Computed values

formula  system  theory  remark  result
two-H O-vacancy complex in a-InGaZnO4 cooled at 270×10¹² K s⁻¹  average over sites  HSE06 (relaxed in HSE06)  a learned potential made the glass; not checked against measurements; the RPA puts such levels lower in energy  (2+/0) charge transition level below the CBM -0.48 eV; energy separation E_C − E_T for the +2/0 transition, each charge state having made any downhill hop -0.41 eV
hydroxylated (101) face of α-cristobalite SiO2 with 4.9 OH nm⁻² present as single silanols  band of the O-H stretch of weakly hydrogen-bonded OH bonded to Si (one mode per cell) at the reacting site before the step O-H* + RuCp2 → O-Ru(C5H5)* + CpH, cell area 1.6 nm²  rev-vdW-DF2  such values missed their lab check in r2SCAN+rVV10  harmonic vibrational frequency 3540 1/cm
β-N4Si3  rhodium at the silicon position (Rh_Si), net magnetization 0 μB (q = +1), 1 μB (q = 0)  HSE06 + one-dimensional multiphonon theory  depends on where the coupling is taken; such values missed their lab check badly, and real capture can be far faster  hole capture cross section by direct multiphonon emission at room temperature for the defect in charge state 0 5.2e-16 cm²; hole capture cross section by direct multiphonon emission at 150 K for the defect in charge state 0 6.2e-16 cm²; hole capture cross section by direct multiphonon emission at 450 K for the defect in charge state 0 5.3e-16 cm²; hole trapping coefficient at room temperature via direct multiphonon emission, trap charge state 0 prior to capture 6.1e-09 cm³/s; activation energy of the hole capture cross section near 300 K for charge state 0 0.00 eV
amorphous HfO2 surface with an F coverage of 6.7 nm⁻²  reaction Hf* + 4 F* + 3 Al(CH3)3(g) → Hf vacancy + HfF(CH3)3(g) + 3 AlF(CH3)2(g) at a top Hf atom (originally bonded to 5 F and 1 O), 1.19 nm² surface cell  ωB97M-V//r2SCAN+rVV10  r2SCAN+rVV10 missed its lab check on which materials etch; one patch of a glass that a learned potential made; the surface is metastable, as it has a lower form  overall reaction energy, normalised to the number of atoms removed 5.17 eV
Al(CH3CH(CH2)CH3)3 on Al-terminated Al3Ta(110)  -  rev-vdW-DF2  some starts fell apart, so it may be short-lived  minimum Al(ads)-Al(surf) bond distance 2.69 Å; d(Al_ads–Ta_surf), shortest 3.11 Å; d(C_ads–Al_surf), shortest 2.23 Å; r_max(Al–C), adsorbate-internal bonds 2.25 Å; longest C-C bond length in the adsorbate 1.54 Å
the aqueous reaction HF + SiH(OH)(SiH3)(OSiH3) → SiF(OH)(SiH3)(OSiH3) + H2  undissociated molecules at 1 mol/L in pure water, no explicit solvent  LC-ωPBE-D3(BJ)/SMD//B3LYP-D4  checked against only a few measurements; the continuum hydrates HF too weakly  free energy of reaction ΔG_r (T = 25 °C) -120.7 kJ mol⁻¹
bare NiAl (110) substrate  surface Al atom (bonded to 6 Ni and 4 Al, and to C of the adsorbate; level with the adsorbate-free surface's top heavy atom) beside reacted CF (split into C (on Al and Ni) and F (on Al)), surface concentration Γ = 1.08 nm⁻²  PBEsol ΔSCF on r2SCAN+rVV10 geometries  its lab check passed, but had no case like this; its calibration, in a metal, may not carry over; other products may be lower  binding energy of the Al 2p3/2 photoemission line (zero at the Fermi level, calibrated using one measured line) 72.64 eV
the hcp Ru(0001) / 7.2 O atoms per nm² / CsCl-type RuAl(110) junction  listed from the bottom up, matched at 15:8 surface cells, strained by up to 2%, close-packed rows parallel  PBEsol + Landauer transport  the same calculation in r2SCAN missed its lab check on sharp joins of pure metals; an idealized interface; its magnetic state is unsure; a lower structure may exist  RA_↑ 3.22 fΩ m²; spin-down specific resistance 3.22 fΩ m²
the gas-phase reaction InMe2(SiH3) → InMe(SiH3) + Me  -  CCSD(T)//PBE0-D3(BJ)  not checked against measurements  DH_298 (bond dissociation enthalpy) 260.7 kJ mol⁻¹
BPSG (Si28B6P4O75 model, Si:B:P = 14:3:2)  reaction P=O + NH3 → P(NH2)-OH of one molecule with one P=O bond, for a typical P=O bond of 1.45 Å, d(P–O) = 1.45, 1.56, 1.56, 1.58 Å at the attacked P, doubly bonded O coordinated to 1 P  PBE0-D3(BJ) on r2SCAN+rVV10 geometries  barely checked against measurements; the glass is a bond-switching model; probably about 0.2 eV too low, to judge by coupled cluster on molecules  energy of the activated complex relative to the free gas and the bare glass 1.50 eV
ferroelectric LiNbO3  hydrogen at the oxygen position (H_O)  DD-RSH-CAM  this method missed its lab check on levels  zero-phonon line energy E_ZPL for capture of a hole by the defect with charge 0 4.99 eV; structural relaxation energy after a defect of charge 0 captures a hole 1.19 eV; average phonon energy for hole capture in charge state 0 90 meV; Huang–Rhys factor S (lower bound, hole capture, q = 0) 13.3; classical barrier ΔE_b for non-radiative hole capture in the 0 charge state 3.02 eV; luminescence peak if a centre of charge 0 captures a hole radiatively 3.79 eV
wurtzite ZnO(0001) with a bridging hydroxyl coverage of 5.6 OH/nm²  reaction O-H* + SiH2Cl2 → O-SiH2Cl* + HCl (first ligand exchange), 1.08 nm² surface cell  ωB97M-V//r2SCAN+rVV10  r2SCAN+rVV10 missed its lab check on barriers; other bonds change too; the polar slab has an unscreened field; the products lie above the transition state; the saddle covers only part of the step  max(E_j − E_i) over all states i and later states j of the reaction path, including the desorbed state 1.71 eV